DFT results

compound  symmetry  case  functional  remark  result
Mn2SeTe  Pmmn, #59  -  r²SCAN  not the ground state  unit-cell parameter a 3.992 angstrom; b-axis lattice constant 5.707 angstrom; lattice parameter c 8.038 angstrom; density 5.738 g/cc; average nearest-neighbor distance ⟨dNN⟩ 2.760 angstrom; minimum first-shell distance around Mn 2.715 angstrom
Rh2VAl  Fm-3m, #225  -  DFT-LDA  -  atomic volume 13 Å³ per atom
Mg3HgS4  P-43m, #215  -  GGA-PBEsol  without LO-TO splitting  highest optical phonon frequency at Γ 345 cm-1
C20H8S2  P21/c, #14  P = 4.5 GPa  r2SCAN+D3(BJ)-ATM  -  effective mass of electrons 2.65 m0
RuGaCl6  R-3  -1.5% biaxial strain in the (0001) plane  HSE  -  lattice strain Δd/d0 of the (0001) planes 0.994 %
VWTi2C4  R-3m, #166  -  LDA (VWN)  -  near-Fermi-level density of states (DOS, window half-width ≈ 0.2 eV) 0.392 states/eV per atom
famatinite Cu3SbS4  -  +1.6% [110] uniaxial strain  r²SCAN  -  near-Fermi-level density of states (DOS, window half-width ≈ 0.2 eV) 0.152 states/eV per atom; strain energy 1.179 meV atom⁻¹; uniaxial stress (tension positive) 1.282 GPa
Y5Ti3N8  R-3m, #166  ordered C2/m structure with 50% unlike-atom pairs  TM  doubtful: it includes the strain energy of another functional's geometry  configurational energy (R-3m ordering taken as zero) 0.159 meV atom⁻¹
V4CoNi4  I4/mmm, #139  -  OFR2  doubtful: it includes the strain energy of another functional's geometry  heat of formation -0.1 eV/atom
Cd7Sn2  P-31m, #162  at the lattice parameters of In7Sn2  r²SCAN  -  average nearest-neighbor distance ⟨dNN⟩ 3.260 angstrom; mean distance d_avg of the 12 nearest atoms from the Cd site 3.347 angstrom
PdPtAgZn  I4/mmm, #139  -  r²SCAN  -  near-Fermi-level density of states (DOS, window half-width ≈ 0.2 eV) 0.301 states/eV per atom; Hill-averaged shear modulus GH 45.20 GPa; modulus of elasticity (Hill average) 124.0 GPa; C11 216.2 GPa; C12 111.5 GPa; C13 152.3 GPa
YAlGeO5  Pbam, #55  -  r²SCAN  -  effective mass of electrons 0.49 m0